First-principles data

Si, niobium at an interstitial site, charge 0, spin 1/2, about C3v symmetry, nucleus: Si with 4 Si at 2.31 to 2.35 Å, 4.84 Å from the atom with the most spin by DD-PBE0 on HSE06 geometries (remark: sensitive to the k-mesh) -> Voronoi spin population of the atom 0.031 electrons
C (Fd-3m), F on C's site, charge +2, spin 1/2, about C3v symmetry, nucleus: F with 1 C at 1.46 Å, part of the defect, 1.95 Å from the atom with the most spin by HSE06 hybrid DFT -> Voronoi spin population of the atom 0.064 electrons, spin-up minus spin-down s occupation in the atom's PAW sphere 0.030 electrons, p-orbital spin population in the atom's PAW sphere 0.001 electrons
quartz (SiO$_2$) (No. 154), substitutional aluminum on the silicon site neighboring substitutional carbon on the silicon site, charge +1, spin 1, about C1 symmetry, nucleus: C with 3 O at 1.25 to 1.29 Å, part of the defect, 2.52 Å from the atom with the most spin by r2SCAN on HSE06 geometries -> Voronoi spin population of the atom -0.002 electrons
4H-SiC, substitutional copper on the silicon site, 4H polytype, charge 0, spin 3/2, on the hexagonal site of Si, about C3v symmetry, nucleus: Si with 4 C at 1.86 to 1.90 Å, 3.1 Å from the atom with the most spin, mean of 3 alike by DD-PBE0 on HSE06 geometries -> Voronoi spin population of the atom 0.013 electrons
Si$_2$N$_2$O (No. 36), substitutional aluminum on the silicon site neighboring hydrogen at an interstitial site, charge +1, spin 1/2, about C1 symmetry, nucleus: Al with 1 O at 1.68 Å and 3 N at 1.78 to 1.93 Å, part of the defect, 1.88 Å from the atom with the most spin by HSE06 hybrid DFT -> Voronoi spin population of the atom -0.003 electrons, spin-up minus spin-down s occupation in the atom's PAW sphere -0.003 electrons, p-orbital spin population in the atom's PAW sphere -0.005 electrons, atomic d spin population ρ$_d$ (PAW sphere) 0.001 electrons
monoclinic HfO$_2$ (No. 14), vacant oxygen site, charge -1, spin 1/2, on the O site with 4 Hf at a mean 2.20 Å, about C1 symmetry, nucleus: Hf with 6 O at 2.05 to 2.25 Å, 3.39 Å from the atom with the most spin by PBEsol on HSE06 geometries -> Voronoi spin population of the atom 0.058 electrons
GaAs, antisite arsenic on the gallium sublattice, charge +1, spin 1/2, about Td symmetry, nucleus: Ga with 4 As at 2.44 to 2.47 Å, 2.47 Å from the atom with the most spin, mean of 12 alike by HSE06 hybrid DFT -> Voronoi spin population of the atom 0.006 electrons, spin-up minus spin-down s occupation in the atom's PAW sphere -0.001 electrons, atomic d spin population ρ$_d$ (PAW sphere) 0.003 electrons
β-Si$_3$N$_4$, iron at an interstitial site, charge +2, spin 2, about Ci symmetry, nucleus: Si with 4 N at 1.70 to 1.77 Å, 2.84 Å from the atom with the most spin, mean of 2 alike by PBEsol on HSE06 geometries -> Voronoi spin population of the atom 0.002 electrons
monoclinic ZrO$_2$, hydrogen at an interstitial site, charge 0, spin 1/2, about C1 symmetry, nucleus: Zr with 7 O at 2.05 to 2.29 Å, 3.32 Å from the atom with the most spin by PBEsol on HSE06 geometries (remark: this charge is never the stable one) -> Voronoi spin population of the atom 0.058 electrons
rutile SnO$_2$ (No. 136), substitutional magnesium on the tin site, charge +1, spin 3/2, about Cs symmetry, nucleus: Sn with 6 O at 2.02 to 2.20 Å, 2.2 Å from the atom with the most spin, mean of 2 alike by HSE06 hybrid DFT (remark: a lower, rearranged state exists; the ground state is unsure) -> Voronoi spin population of the atom -0.007 electrons, spin-up minus spin-down s occupation in the atom's PAW sphere -0.003 electrons, p-orbital spin population in the atom's PAW sphere -0.007 electrons, atomic d spin population ρ$_d$ (PAW sphere) -0.003 electrons, f-projected spin magnetization within the atom's PAW sphere 0.001 electrons
ordered Hf$_{0.5}$Zr$_{0.5}$O$_2$ (No. 7), substitutional lanthanum on the hafnium site, polar orthorhombic phase, Hf and Zr in alternate (001) planes, charge +2, spin 3/2, about C1 symmetry, nucleus: Hf with 7 O at 2.01 to 2.20 Å, 2.19 Å from the atom with the most spin by r2SCAN on HSE06 geometries (remark: a lower, rearranged state exists; the defect's images may have set the spin's place) -> Voronoi spin population of the atom -0.021 electrons